Calculated properties

Formula & Space group & Theory & Result \\
\hline
KHg$_2$F$_8$ & P$\bar{1}$ & DFT (r2SCAN) & magnitude of the Hg spin magnetic moment with spin-orbit coupling 0.16 μ_B \\
Fr$_3$NpF$_7$ & Cm & DFT (r2SCAN) & magnitude of the Np spin magnetic moment with spin-orbit coupling 2.47 μ_B \\
Cs$_3$Rb$_2$NpF$_9$ & P$\bar{3}$m1 & DFT (r2SCAN) & magnitude of the Np spin magnetic moment with spin-orbit coupling 2.44 μ_B \\
Na$_2$PuBr$_2$Cl$_4$ & C2/m & r2SCAN+U & magnitude of the Pu spin magnetic moment with spin-orbit coupling 3.71 μ_B; total spin magnetic moment with spin-orbit coupling 3.86 μB per formula unit \\